At the r2SCAN level, Rb4Li4Cu2Ga2Se5S3 in C2 shows an enthalpy of formation of -1.17 eV per atom.

At the r2SCAN level, NbAu3 in I4/mmm shows an enthalpy of formation of -0.04 eV per atom.

At the r2SCAN level, CuSc2Hf2N5 in R-3m shows an enthalpy of formation of -1.73 eV per atom.

At the PBEsol level, Ba4SrNiBi2 in Pbam shows an enthalpy of formation of -0.59 eV per atom.

According to r2SCAN, Mg5PtV12O36 in P-1 has an enthalpy of formation of -2.55 eV per atom.

At the r2SCAN level, AgCu2O4 in C2/m shows an enthalpy of formation of -0.45 eV per atom.

At the r2SCAN level, Al23VTe13S23 in P1 shows an enthalpy of formation of -0.99 eV per atom.

At the r2SCAN level, Rh2Au3Zn3 in Pmma shows an enthalpy of formation of -0.28 eV per atom.

At the r2SCAN level, Zr2Be2Cl in P63/mmc shows an enthalpy of formation of -0.69 eV per atom.

At the r²SCAN+rVV10 level, MgSn5Si4Se12 in P312 shows an enthalpy of formation of -0.49 eV per atom.

At the r2SCAN level, CsCu3O4 in Cmmm shows an enthalpy of formation of -0.89 eV per atom.

At the r2SCAN level, Zr4W5Mo3 in R-3m shows an enthalpy of formation of -0.13 eV per atom.

According to r2SCAN, Co3Al2Ge4 in P-3m1 has an enthalpy of formation of -0.11 eV per atom.

According to HSE06, Zn3TeS2 in I-4m2 has an enthalpy of formation of -0.80 eV per atom.

According to r2SCAN, Ni4IrB3 in I4/mcm has an enthalpy of formation of -0.12 eV per atom.

At the r2SCAN level, rubidium metatitanate in C2/c shows an enthalpy of formation of -2.56 eV per atom.